formula; space group; system; functional; remark; result
Nb5W; Cmmm; neutral Nb vacancy (next to 4 Nb and 4 W), 24-atom cell, W-rich; DFT-r2SCAN; -; formation enthalpy 3.78 eV
LiTbSe2; R-3m; (11-20) slab, 6.0 Å film; DFT-PBEsol; -; work function 4.10 eV
Zr3AlCN; P-3m1; neutral C vacancy, 36-atom cell, from the pure elements; PET-OMat-S (machine-learned potential); -; formation enthalpy 2.37 eV
Sn2SiGe2; C2/m; (010) surface, 5.7 Å film; WC; -; work function 4.23 eV
Sc4Pb5Ge3; Cm; -; optPBE-vdW; -; formation energy from the elements -0.27 eV per atom
MoSiGe; Cmmm; -; DFT-PBEsol; -; volume 14.1 Å^3/atom
MnCdAl4O8; F-43m; -; PBEsol+U+SOC; -; "maximum spin magnetic moment on a single atom 4.617 Bohr magnetons; maximum absolute local orbital moment 0.001 Bohr magnetons"
CoNi6Cu; P4/mmm; Pd substituting for Ni (next to 4 Co and 8 Ni), 1 in 24; DFT-r2SCAN; -; "lattice parameter a 3.512 Å; length of lattice vector c 7.006 Å; average distance from the dopant site to its 12 nearest neighbors 2.519 Å; ΔV/V (per-atom volumes) 1.528 %"
Pb2Cd2Sn4Te7S; Cm; -; DFT-PBEsol; -; "Te–neighbour distance averaged over the 6 closest atoms 3.143 Å; S–neighbour distance averaged over the 6 closest atoms 2.956 Å"
LaZn5Ga2; Immm; -; r2SCAN+D3(BJ)-ATM; -; N(E) within ~0.4 eV of E_F 0.264 states/eV per atom
cubic hafnium(IV) nitride; -; Ba-on-Hf substitution, 1 in 12; DFT-r2SCAN; -; "average distance from the dopant site to its 8 nearest neighbors 2.685 Å; ΔV/V (per-atom volumes) 10.80 %"
Mg2Ga2S2Se3; P-3m1; -; TM; -; computed E_gap 1.05 eV
ZrNi5B2; Immm; -; DFT-HSE06; doubtful: it includes the strain energy of another functional's geometry; formation energy from the elements -0.39 eV per atom
In2AlAs3; P63mc; (10-10) slab, 3.6 Å film; DFT-HSE06; -; "average nearest-neighbor distance 2.504 Å; slab thickness d between the centres of the outermost atoms 2.236 Å; closest atom–atom distance 2.404 Å"
Pd7In; Fm-3m; Ga-on-In substitution, 1 in 4; MS-B86bl; doubtful: it includes the strain energy of another functional's geometry; ΔE_sub -0.23 eV
CaAuInGa; C2/m; -; r2SCAN+D4; doubtful: it includes the strain energy of another functional's geometry; formation energy from the elements -0.62 eV per atom